At the LAK on r²SCAN geometries level, an O atom (bonded to 3 Ga; 3.35 Å from the defect) at an O vacancy holding two H (charge +2; as one H on metal and a hydroxyl; the missing O was bonded to 2 Ga and 1 Zn; nearest metals Ga at 1.8 Å, Ga at 2.1 Å, Zn at 2.5 Å, Ga at 2.9 Å and Ga at 3.1 Å) in amorphous gallium zinc oxide with an atomic Ga:Zn ratio of 5:1 (remark: such values missed their lab check; a learned potential made the glass) shows an oxygen-17 quadrupolar coupling C_Q of 4.21 MHz.